DFT results

Q: What does optB88-vdW//rev-vdW-DF2 give for the surface reaction cyclo[C(C)CCCCHCH](a) → CC(C)CHCHCC(a) on the Ru(101̄5) facet (remark: not checked against measurements)?
A: The reaction energy for separately adsorbed reactants and products is -0.80 eV.

Task: estimate the rev-vdW-DF2 result for BH₂F* → BHF* + H* on Mo(321) (remark: not checked against measurements).
Answer: reaction energy for separately adsorbed reactants and products -0.53 eV